DD-PBE0 on HSE06 geometries gives O on As's site next to S on As's site in zinc-blende GaAs (F-43m) (charge +1, spin 1/2, about Cs symmetry, nucleus: As with 4 Ga at 2.45 to 2.47 Å, 10.12 Å from the atom with the most spin) (remark: this charge is never the stable one; rough, as it's sensitive to the k-mesh) a ⁷⁵As nuclear quadrupole coupling constant of -9.67 MHz.